First-principles data

orthorhombic C1 N4 Si2 (Aea2), cadmium substitutional on carbon / HSE06 / distance from the Cd atom to its nearest neighbour, N (charge +1) 2.33 Å / displacement of the Cd atom from the lattice site (charge +1) 1.23 Å / distance from the Cd atom to its nearest neighbour, Si (charge 0) 2.67 Å / displacement of the Cd atom from the lattice site (charge 0) 0.42 Å / distance from the Cd atom to its nearest neighbour, N (charge -2) 2.00 Å / displacement of the Cd atom from the lattice site (charge -2) 0.86 Å